r2SCAN+rVV10 gives the (30-1) facet of Cu2Ga2Te3S (C2) an E_surf of 0.56 J/m². r2SCAN+rVV10 gives the (011) facet of CaTi2SnO6 (Amm2) (remark: may be polar) an E_surf of 1.17 J/m². DFT-r2SCAN gives the (001) facet of Th2Hg3Sn3 (Pmmm) an E_surf of 0.92 J/m². DFT-r2SCAN predicts that the (010) facet of Ga2AlN3 (Imm2) has an E_surf of 2.04 J/m². DFT-r2SCAN predicts that the (11-21) facet of cadmium telluride (P6_3mc) has an E_surf of 0.31 J/m². r2SCAN+rVV10 gives the (114) facet of niobium arsenide (I4_1md) an E_surf of 2.39 J/m². DFT-r2SCAN predicts that the (10-10) surface of Sr3Ta6Si4O26 (P-62m) has an E_surf of 1.16 J/m². DFT-r2SCAN gives the (010) surface of Cu2CdGeSe2S2 (Pmn21) an E_surf of 0.25 J/m². DFT-r2SCAN gives the (100) facet of ScMn2Ga5 (I4/mmm) an E_surf of 1.26 J/m². r2SCAN+rVV10 predicts that the (110) facet of rock-salt lead polonide has an E_surf of 0.41 J/m². DFT-r2SCAN predicts that the (011) facet of LiSrTa2O6F (Imma) has an E_surf of 1.02 J/m². DFT-r2SCAN predicts that the (01-18) facet of Zr2AsTe (R3m) has an E_surf of 0.78 J/m². DFT-r2SCAN gives the (100) surface of SrAl4O7 (C2/c) an E_surf of 1.23 J/m². DFT-r2SCAN gives the (111) facet of Bi3O5 (C2/m) (remark: perhaps lowered by a distortion) an E_surf of 0.37 J/m². r2SCAN+rVV10 gives the (10-10) surface of SrIn2As2 (P63/mmc) an E_surf of 0.77 J/m². DFT-r2SCAN predicts that the (111) facet of Ni3RhZn4 (Pmmm) (non-spin-polarized) has an E_surf of 1.94 J/m².